| Compound | Symmetry | System | Functional | Theoretical smallest direct gap [eV] |
|---|---|---|---|---|
| ordered ZnS$_{0.5}$Te$_{0.5}$ | P$\bar{4}$m2 | - | GW (G0W0@LDA) | 1.682 |
| berlinite (AlPO$_{4}$) | P3$_{2}$21 | -4.5% [11$\bar{2}$0] uniaxial strain, lateral dimensions fixed | HSE06@PBE | 7.815 |